Computed values

InRu2Y3 (P4/mmm) by DFT (r2SCAN) → formation energy -0.5 eV/atom
Cu2BaBP (I4mm) by OFR2 → formation energy -0.2 eV/atom
GaHf2C (P63/mmc) by rev-vdW-DF2 → formation energy -0.8 eV/atom
TlGe2Sb (I-42d) by SCAN+rVV10 (remark: doubtful: it includes the strain energy of another functional's geometry) → formation energy 0.2 eV/atom
Ca4Sr2TeS5 (C2) by DFT-PBEsol → formation energy -2.1 eV/atom
AlMo (Cmmm) by MS1 → formation energy -0.1 eV/atom
Sn3PbCl8 (Cm) by DFT (r2SCAN) → formation energy -1.2 eV/atom
Ga3PtSc2 (P3m1) by PET-MAD-S 1.6 (machine-learned potential) → formation energy -0.9 eV/atom
MnCaAs (P4/nmm) by r2SCAN+D3(BJ) (remark: doubtful) → formation energy -0.9 eV/atom
ordered Mg0.5Zn0.5S (R-3m) by hybrid DFT (HSE06) → formation energy -1.0 eV/atom
RbBaHgAs (F-43m) by DFT-PBEsol → formation energy -0.6 eV/atom
spinel magnesium scandium selenide (Fd-3m) by SCAN (remark: doubtful: it includes the strain energy of another functional's geometry) → formation energy -1.8 eV/atom
ordered Cd0.75Hg0.25S0.75Te0.25 (P3m1) by DFT (LDA) (remark: doubtful: it includes the strain energy of another functional's geometry) → formation energy -0.4 eV/atom
In2Ga2As3Sb (Amm2) by OFR2 → formation energy -0.3 eV/atom
ordered In0.8Al0.2Sb (R3m) by DFT-PBEsol → formation energy -0.1 eV/atom
ordered InSe0.75S0.25 (Pm) by vdW-DF-C09 → formation energy -0.5 eV/atom
SnCu (P6/mmm) by optB86b-vdW → formation energy 0.0 eV/atom
MgPb3S4 (Amm2) by DFT (r2SCAN) → formation energy -0.8 eV/atom
Sc2ZnGeO6 (P-3m1) by BEEF-vdW → formation energy -2.2 eV/atom
Zn4Pd2LaCa3 (C2) by SG4 → formation energy -0.4 eV/atom
NaLi2LaP2 (P-3m1) by RPA@r2SCAN → formation energy -1.1 eV/atom
Ag4Sn2S2Te3Se (P1) by DFT (r2SCAN) → formation energy -0.2 eV/atom
CuIr2Nb (I4/mmm) by DFT-PBEsol → formation energy -0.4 eV/atom
Cd2Pt (Cmcm) by rSCAN (remark: doubtful: it includes the strain energy of another functional's geometry) → formation energy -0.3 eV/atom